DFT results

tetragonal Ca<sub>2</sub>H<sub>2</sub>ClBr (P4mm) by PBE+D2 -> electron effective mass m* 0.69 m₀
rhombohedral Ga<sub>6</sub>AlP<sub>3</sub>As<sub>4</sub> (R3m), uniaxial [11-20] strain of -1.5% by DFT-PBEsol -> electron effective mass m* 0.14 m₀
orthorhombic CaTiO<sub>3</sub> (Amm2) by DFT-PBEsol -> electron effective mass m* 0.69 m₀
trigonal HfZrS<sub>2</sub>Se<sub>2</sub> (P3m1), ε<sub>biax</sub> = -1.2% in the (0001) plane by GLLB-SC -> electron effective mass m* 0.51 m₀
RbAgGeF6 (P3m1) by vdW-DF (remark: doubtful: it relaxed to a cell whose proportions differ from the given one's by over 8%) -> electron effective mass m* 0.61 m₀
BaHfS3 (P63/mmc) by DFT-PBE (remark: doubtful: the gap is so narrow that the bands may be inverted) -> electron effective mass m* 0.17 m₀
corundum-type Mg<sub>4</sub>Ta<sub>2</sub>O<sub>9</sub>, ε<sub>biax</sub> = -2.4% in the (11-20) plane by DFT-r2SCAN -> electron effective mass m* 1.10 m₀
tetragonal ordered MgS<sub>0.5</sub>Se<sub>0.5</sub> (P4/mmm), uniaxial [110] strain of -1.5% by DFT (LDA) -> electron effective mass m* 0.31 m₀
Sc2BiLaO6 (P3m1, No. 156) by DFT-PBE -> electron effective mass m* 0.62 m₀
triclinic CsRbLu<sub>2</sub>Se<sub>4</sub> (P1) by PBE+D3(BJ) (remark: doubtful) -> electron effective mass m* 0.47 m₀
tetragonal Rb<sub>2</sub>FCl (P4/mmm) by DFT-PBE -> electron effective mass m* 0.47 m₀
anatase TiO<sub>2</sub> (I4<sub>1</sub>/amd), ε<sub>biax</sub> = +0.8% in the (100) plane by mBJ -> electron effective mass m* 0.87 m₀; vs experiment: unstrained TiO2 (anatase, I41/amd): electron mass 1 m_e (approximate)
Sr2OI2 (Cmmm) by DFT-r2SCAN -> electron effective mass m* 0.64 m₀
tetragonal ordered Sc<sub>0.5</sub>In<sub>0.5</sub>N (P4/mmm) by DFT-PBEsol -> electron effective mass m* 0.12 m₀
tetragonal Ba<sub>2</sub>SrTi<sub>3</sub>O<sub>9</sub> (P4/mmm) by DFT-r2SCAN -> electron effective mass m* 0.63 m₀
rhombohedral PbHgSeTe (R3m) by DFT (LDA) -> electron effective mass m* 0.42 m₀
rhombohedral InGa<sub>3</sub>AlP<sub>5</sub> (R3m) by DFT-r2SCAN (remark: doubtful) -> electron effective mass m* 0.33 m₀
Sr3ScNbO7 (I4mm) by PBE+rVV10L -> electron effective mass m* 0.43 m₀
monoclinic SnGe<sub>4</sub>SeTe<sub>4</sub> (Cm), ε<sub>biax</sub> = -3% in the (100) plane by r²SCAN+rVV10 -> electron effective mass m* 0.19 m₀
hexagonal SiS<sub>2</sub> (P6<sub>2</sub>22) by GLLB-SC -> electron effective mass m* 0.35 m₀
trigonal TiSnS<sub>2</sub>Se<sub>2</sub> (P3m1) by DFT-r2SCAN -> electron effective mass m* 0.69 m₀
HfSi2GeO8 (P-1) by DFT-r2SCAN -> electron effective mass m* 0.51 m₀
rhombohedral perovskite CsGeI<sub>3</sub>, ε<sub>biax</sub> = +1% in the (11-20) plane by DFT-PBEsol -> electron effective mass m* 0.22 m₀
B3PAs2 (Imm2) by WC (remark: doubtful) -> electron effective mass m* 0.30 m₀
tetragonal PbAl<sub>2</sub>TiO<sub>6</sub> (I-42m), at p = 20 GPa by DFT-PBE (remark: doubtful) -> electron effective mass m* 1.35 m₀
SnSe, sheet, -1% biaxial strain in its plane by DFT-PBEsol -> electron effective mass m* 0.11 m₀
orthorhombic Cs<sub>2</sub>Tl<sub>2</sub>Br<sub>3</sub>Cl<sub>3</sub> (Fmm2), uniaxial [010] strain of +1.6%, laterally clamped by DFT-r2SCAN -> electron effective mass m* 0.29 m₀
monoclinic ordered Cd<sub>0.5</sub>Mg<sub>0.5</sub>Cl<sub>2</sub> (C2/m) by PBE+D3(BJ) -> electron effective mass m* 0.45 m₀
trigonal Ga<sub>5</sub>AlAs<sub>6</sub> (P3m1), uniaxial [1-100] strain of -1.6% by DFT-PBE -> electron effective mass m* 0.03 m₀
rhombohedral Te<sub>3</sub>MoO<sub>12</sub> (R-3), (0001) biaxial strain, ε<sub>∥</sub> = +1%, ε<sub>⊥</sub> = 0 by optB88-vdW -> electron effective mass m* 0.60 m₀
monoclinic Sc<sub>2</sub>GeSiO<sub>7</sub> (Cm) by DFT-PBE -> electron effective mass m* 2.36 m₀
h-BN (P6<sub>3</sub>/mmc), uniaxial [1-100] strain of -2.4% by non-SCC DFTB+LJ (tight binding) -> electron effective mass m* 0.56 m₀